Computed values

| formula | case | theory | remark | result |
|---|---|---|---|---|
| reduced-density amorphous InGaZnO4 (ρ = 4.75 g cm⁻³) | Zn atom (bonded to 3 O; to 4 O without the defect; 2.49 Å from the defect) at an O vacancy holding one H (charge +1; as H on metal; the missing O was bonded to 2 In and 1 Zn; nearest metals In at 2.1 Å, Zn at 2.5 Å, In at 2.6 Å, Zn at 2.9 Å and Zn at 3.7 Å) | HSE06 on r²SCAN geometries | such values missed their lab check; a learned potential made the glass | zinc-67 quadrupolar coupling C_Q 58.7 MHz |
| indium zinc oxide (amorphous, 1 In per 5 Zn) | Zn atom (neighbours O at 1.93, 1.94, 1.95 and 2.09 Å; nearest metal Zn at 2.68 Å; 3.91 Å from the defect) at interstitial H (charge +1; as a hydroxyl; nearest metals Zn at 2.4 Å, Zn at 2.5 Å, Zn at 2.6 Å, Zn at 2.6 Å and Zn at 2.7 Å) | r2SCAN | such values missed their lab check; a learned potential made the glass; includes a lasting rearrangement of the glass | zinc-67 quadrupolar coupling C_Q 16.8 MHz; EFG asymmetry parameter η 0.42 |
| a-In–Ga–Zn–O with cation ratio In:Ga:Zn = 4:2:3 | Zn atom (bonded to 5 O; 3.50 Å from the defect) at an O vacancy holding one H (charge +1; as H on metal; the missing O was bonded to 1 In, 1 Ga and 1 Zn; nearest metals Ga at 1.9 Å, Zn at 2.3 Å, In at 2.6 Å, Zn at 3.0 Å and In at 3.5 Å) | LAK on r²SCAN geometries | such values missed their lab check; a learned potential made the glass | zinc-67 quadrupolar coupling C_Q -8.9 MHz |
| indium zinc oxide (amorphous, 1 In per 3 Zn) | Zn atom (bonded to 4 O; 3.86 Å from the defect) at interstitial H (charge -1; as a hydroxyl; nearest metals In at 2.3 Å, Zn at 2.4 Å, Zn at 2.6 Å, In at 2.7 Å and Zn at 2.7 Å) | HSE06 on r²SCAN geometries | such values missed their lab check; a learned potential made the glass; it may ionize in a larger cell; metals trap two of the electrons, and in HSE06 such forms are almost never as stable as charge +1 | zinc-67 quadrupolar coupling C_Q 10.8 MHz |
| a-In–Ga–Zn–O with cation ratio In:Ga:Zn = 3:2:1 | Zn atom (bonded to 5 O; 2.55 Å from the defect) at interstitial H (charge +1; as a hydroxyl; nearest metals Ga at 2.4 Å, Zn at 2.5 Å, Ga at 3.1 Å, In at 3.2 Å and Zn at 3.7 Å) | LAK on r²SCAN geometries | such values missed their lab check; a learned potential made the glass | zinc-67 quadrupolar coupling C_Q 19.4 MHz |
| amorphous In-Ga-Zn oxide (In:Ga:Zn = 1:3:6) | Zn atom (bonded to 4 O; 2.41 Å from the defect) at an O vacancy holding two H (charge +2; as one H on metal and a hydroxyl; the missing O was bonded to 1 In, 1 Ga and 1 Zn; nearest metals Ga at 2.1 Å, Zn at 2.5 Å, In at 2.7 Å, Zn at 3.3 Å and Ga at 3.5 Å) | HSE06 on r²SCAN geometries | such values missed their lab check; a learned potential made the glass; the sign means little, as η is near 1 | zinc-67 quadrupolar coupling C_Q 20.1 MHz |
| amorphous In-Ga-Zn oxide (In:Ga:Zn = 1:1:2) | Zn atom (bonded to 3 O; to 4 O without the defect; 1.66 Å from the defect) at an O vacancy (charge 0; the missing O was bonded to 2 In and 2 Zn; nearest metals Zn at 1.7 Å, In at 1.7 Å, In at 2.3 Å, Zn at 3.0 Å and Ga at 3.5 Å) | HSE06 on r²SCAN geometries | such values missed their lab check; a learned potential made the glass; the structure isn't a minimum in HSE06 | zinc-67 quadrupolar coupling C_Q 7.4 MHz |
| amorphous In-Ga-Zn oxide (In:Ga:Zn = 5:1:6) | Zn atom (bonded to 4 O; 3.33 Å from the defect) at interstitial H (charge -1; as H on metal; nearest metals Zn at 1.7 Å, Zn at 1.7 Å, Zn at 1.8 Å, In at 2.9 Å and Zn at 3.3 Å) | LAK on r²SCAN geometries | such values missed their lab check; a learned potential made the glass; usually not the lowest form at this charge; includes a lasting rearrangement of the glass; the sign means little, as η is near 1 | zinc-67 quadrupolar coupling C_Q 17.5 MHz |
| a-In–Ga–Zn–O with cation ratio In:Ga:Zn = 4:1:1 | Zn atom (neighbours O at 1.91, 1.91 and 2.06 Å; H at 1.64 Å; nearest metal Ga at 3.01 Å; 1.64 Å from the defect) at an O vacancy holding one H (charge -1; as H on metal; the missing O was bonded to 3 In and 1 Zn; nearest metals Ga at 1.7 Å, In at 1.7 Å, In at 2.5 Å, In at 2.9 Å and Zn at 3.2 Å) | r2SCAN | such values missed their lab check; a learned potential made the glass; metals trap two of the electrons, and in HSE06 such forms are almost never as stable as charge +1; the sign means little, as η is near 1 | zinc-67 quadrupolar coupling C_Q -18.3 MHz; EFG asymmetry parameter η 0.95 |
| gallium zinc oxide (amorphous, 1 Ga per 5 Zn) | Zn atom (bonded to 4 O; 3.53 Å from the defect) at interstitial H (charge -1; as a hydroxyl; nearest metals Zn at 2.3 Å, Zn at 2.4 Å, Ga at 2.5 Å, Zn at 2.5 Å and Zn at 2.6 Å) | r2SCAN | such values missed their lab check; a learned potential made the glass; it may ionize in a larger cell; metals trap two of the electrons, and in HSE06 such forms are almost never as stable as charge +1; includes a lasting rearrangement of the glass | zinc-67 quadrupolar coupling C_Q -16.0 MHz; EFG asymmetry parameter η 0.70 |
| indium zinc oxide (amorphous, 1 In per 1 Zn) | Zn atom (bonded to 4 O and 1 H; to 4 O without the defect; 1.84 Å from the defect) at interstitial H (charge -1; as H on metal; nearest metals Zn at 1.7 Å, Zn at 1.8 Å, In at 2.2 Å, Zn at 3.3 Å and Zn at 3.3 Å) | HSE06 on r²SCAN geometries | such values missed their lab check; a learned potential made the glass; usually not the lowest form at this charge; includes a lasting rearrangement of the glass; the sign means little, as η is near 1 | zinc-67 quadrupolar coupling C_Q 26.3 MHz |
| amorphous Ga-Zn oxide (Ga:Zn = 1:2) | Zn atom (with a share of the trapped electrons; neighbours O at 1.98, 2.04 and 2.04 Å; nearest metal Zn at 2.49 Å; 1.51 Å from the defect) at an O vacancy (charge 0; the missing O was bonded to 4 Zn; nearest metals Zn at 1.5 Å, Zn at 1.5 Å, Zn at 1.8 Å, Ga at 2.9 Å and Zn at 3.0 Å) | HSE06 on r²SCAN geometries | such values missed their lab check; a learned potential made the glass | zinc-67 quadrupolar coupling C_Q 9.1 MHz; EFG asymmetry parameter η 0.58 |
| a-In–Ga–Zn–O with cation ratio In:Ga:Zn = 1:3:2 | Zn atom (bonded to 4 O; 2.88 Å from the defect) at interstitial H (charge -1; as H on metal; nearest metals Ga at 1.6 Å, Ga at 2.5 Å, Zn at 2.8 Å, Zn at 2.9 Å and Zn at 3.4 Å) | HSE06 on r²SCAN geometries | such values missed their lab check; a learned potential made the glass; usually not the lowest form at this charge; includes a lasting rearrangement of the glass | zinc-67 quadrupolar coupling C_Q 27.8 MHz |
| indium zinc oxide (amorphous, 1 In per 2 Zn) | Zn atom (bonded to 5 O at 1.94 to 2.22 Å), pristine, quenched model 1 | r2SCAN | such values missed their lab check; a learned potential made the glass | zinc-67 quadrupolar coupling C_Q -29.0 MHz; EFG asymmetry parameter η 0.86 |
| a-In–Ga–Zn–O with cation ratio In:Ga:Zn = 2:1:1 | Zn atom (bonded to 4 O; 3.67 Å from the defect) at interstitial H (charge +1; as a hydroxyl; nearest metals In at 2.6 Å, In at 2.8 Å, Ga at 2.8 Å, In at 2.9 Å and Ga at 3.1 Å) | r2SCAN | such values missed their lab check; a learned potential made the glass | zinc-67 quadrupolar coupling C_Q -20.3 MHz; EFG asymmetry parameter η 0.37 |
| a-In–Ga–Zn–O with cation ratio In:Ga:Zn = 2:1:3 | Zn atom (bonded to 4 O and 1 H; to 5 O without the defect; 1.80 Å from the defect) at an O vacancy holding one H (charge -1; as H on metal; the missing O was bonded to 1 In and 2 Zn; nearest metals Zn at 1.9 Å, Zn at 2.2 Å, In at 2.4 Å, In at 2.8 Å and Zn at 3.1 Å) | HSE06 on r²SCAN geometries | such values missed their lab check; a learned potential made the glass; it may ionize in a larger cell; metals trap two of the electrons, and in HSE06 such forms are almost never as stable as charge +1 | zinc-67 quadrupolar coupling C_Q -22.1 MHz |
| a-In–Ga–Zn–O with cation ratio In:Ga:Zn = 1:1:4 | Zn atom (bonded to 4 O; 3.68 Å from the defect) at an O vacancy holding one H (charge +1; as H on metal; the missing O was bonded to 1 In and 2 Zn; nearest metals Zn at 1.8 Å, In at 2.0 Å, Zn at 3.0 Å, Zn at 3.1 Å and Ga at 3.1 Å) | LAK on r²SCAN geometries | such values missed their lab check; a learned potential made the glass | zinc-67 quadrupolar coupling C_Q 25.9 MHz |
| a-In–Ga–Zn–O with cation ratio In:Ga:Zn = 1:2:1 | Zn atom (bonded to 5 O at 1.96 to 2.27 Å), pristine, quenched model 3 | LAK on r²SCAN geometries | such values missed their lab check; a learned potential made the glass; the sign means little, as η is near 1 | zinc-67 quadrupolar coupling C_Q 16.7 MHz |
| amorphous In-Ga-Zn oxide (In:Ga:Zn = 2:1:2) | Zn atom (bonded to 5 O at 1.94 to 2.47 Å), defect-free, quenched sample 1 | r²SCAN with semicore states | such values missed their lab check; a learned potential made the glass | zinc-67 quadrupolar coupling C_Q 44.7 MHz |
| indium zinc oxide (amorphous, 2 In per 1 Zn) | Zn atom (bonded to 4 O; 3.95 Å from the defect) at an O vacancy holding one H (charge +1; as H on metal; the missing O was bonded to 3 In and 1 Zn; nearest metals Zn at 2.2 Å, In at 2.2 Å, In at 2.3 Å, In at 2.3 Å and Zn at 3.4 Å) | r2SCAN | such values missed their lab check; a learned potential made the glass | zinc-67 quadrupolar coupling C_Q -13.2 MHz; EFG asymmetry parameter η 0.46 |